{"compound": "intermetallic WMoCr", "system": "(100)-oriented film, ~9 Å thick, indexed on the ordered crystal's axes, outermost Cr replaced by Mn", "method": "GGA-PBEsol", "magnetic moment per atom [Bohr magnetons per atom]": 0.23}
{"compound": "Mn4CuAl5", "space_group": "P4/mmm", "system": "(110) surface, 3.9 Å film", "method": "r²SCAN", "magnetic moment per atom [Bohr magnetons per atom]": 1.49}
{"compound": "rubidium manganese iodide (Rb2MnI6)", "space_group": "Fm-3m, #225", "system": "(111) surface, thickness t = 12.8 Å", "method": "mTASK", "magnetic moment per atom [Bohr magnetons per atom]": 0.33}
{"compound": "FeBi2F8", "space_group": "C2/m", "system": "(100) surface, 9.3 Å film", "method": "HSE", "magnetic moment per atom [Bohr magnetons per atom]": 0.36}